DFT results

rVV10 gives TaNbTe [P4mm, No. 99] a lowest zone-center optical phonon frequency (negative if imaginary) of 31.99 1/cm.
HSE predicts that MgCdZnSnS4 [I-4, No. 82] has a heat of formation of -0.78 eV/atom.
DFT-LDA predicts that C5FeO5 [C2/c] has a heat of formation of -0.67 eV/atom.
HSE gives Hg3Be5S7Se [P3m1, No. 156] (+1.6% biaxial strain in the (10-10) plane) a volume per atom of 18.9 Å3/atom.
GGA-PBEsol predicts that BaZn2Al [Cmcm] has an average DOS within approximately ±0.2 eV of the Fermi level of 0.523 states/eV per atom.
TM gives quaternary Heusler CrFeCoGe a volume per atom of 11.3 Å3/atom.
TPSS predicts that Ta2Ti2BiSb [I4mm, No. 107] has an average DOS within approximately ±0.2 eV of the Fermi level of 0.616 states/eV per atom.
WC predicts that Hf5Zn4Al [P4/mmm] has a volume per atom of 17.6 Å3/atom.